Computed values

rev-vdW-DF2//r2SCAN+rVV10 gives the reaction Si3H8(g) → Si2H5* + SiH3* (dissociative adsorption) at the two atoms of one dimer (bare Si and bare Si) on otherwise chlorine-terminated Si(001)-2×1 surface (periodic cell with a 2.36 nm² cross section) (remark: not checked against measurements) a ΔE_ads of the pre-reaction complex (negative when bound) of -0.78 eV and a reaction energy relative to the separated reactants of -2.59 eV.
rev-vdW-DF2//r2SCAN+rVV10 gives the etch step (*N)2(*NH)SiF + CH3F(g) → (*N)2SiF2 + *NH(CH3) (CH3F breaking the Si-N back bond (to *NH)) on β-Si3N4(0001) with 6.0 F and 6.0 NH per nm² (1.50 nm² cell) (remark: not checked against measurements) a ΔE_ads prior to reaction (< 0 when bound) of -0.34 eV and a reaction energy from separated reactants to product of 2.00 eV.
HSE06-D3(BJ)//r2SCAN+rVV10 gives the reaction O-H* + SiH2(NEt2)2 → O-SiH2(NEt2)* + HNEt2 (first ligand exchange) on amorphous SiO₂ with an areal OH density of 4.1 groups/nm² (1.45 nm² slab cell) (remark: not checked against measurements; one patch of a glass that a learned potential made) an adsorption energy of the reactant before it reacts (negative values mean binding) of -1.27 eV, a reaction energy ΔE, separated reactants → separated products of -1.24 eV and an E(separated products, best site found) − E(separated reactants) of -1.40 eV.
HSE06-D3(BJ)//r2SCAN+rVV10 predicts that the reaction AsH3(g) → AsH2* + H* (dissociative adsorption; AsH2 goes to the Si atom and H to the Ge atom) at two neighbouring rebonded atoms at a step's foot (bare Si and bare Ge) on otherwise H-covered Si(001)-2×1 with rebonded SB steps (4.73 nm² cell) (remark: not checked against measurements) has an adsorption energy of the reactant before it reacts (negative values mean binding) of -1.08 eV and a reaction energy relative to the separated reactants of -2.55 eV.
RPBE//r2SCAN+rVV10 gives the etch step (*Ge)3GeF + H2O(g) → (*Ge)2GeF(OH) + *GeH (H2O breaking the Ge-Ge back bond) on (111)-oriented germanium in which every top surface atom carries one H atom (periodic slab with a lateral area of 1.25 nm²) (remark: not checked against measurements) a ΔE_ads prior to reaction (< 0 when bound) of -0.06 eV and a reaction energy from separated reactants to product of 1.09 eV.
RPBE//r2SCAN+rVV10 predicts that the reaction SiH3CH3(g) → SiH2CH3* + H* (dissociative adsorption) at the two atoms of one dimer (bare Si and bare Si) on clean Si₀.₂₅Ge₀.₇₅(001)-(2×1) surface (2.51 nm² slab cell) (remark: not checked against measurements; one random arrangement of the alloy) has an adsorption energy of the reactant before it reacts (negative values mean binding) of 0.17 eV and a reaction energy relative to the separated reactants of -1.55 eV.
RPBE//r2SCAN+rVV10 predicts that the reaction O-H* + GaMe3 → O-GaMe2* + CH4 (first ligand exchange) on hydroxylated wurtzite ZnO(0001), with 5.6 bridging OH per nm² (1.08 nm² cell) (remark: not checked against measurements; a more strongly bound state lies off this path; the polar slab has an unscreened field) has an adsorption energy of the reactant before it reacts (negative values mean binding) of -0.13 eV.
rev-vdW-DF2//r2SCAN+rVV10 predicts that the etch step SOCl2(g) → Cl (on 1 Mg) + SOCl (on 2 Mg and 1 O) (SOCl2 breaking its S-Cl bond) on bare (100) surface of MgO (periodic slab with a lateral area of 1.41 nm²) (remark: not checked against measurements) has a ΔE_ads prior to reaction (< 0 when bound) of -0.67 eV and a reaction energy from separated reactants to product of -1.16 eV.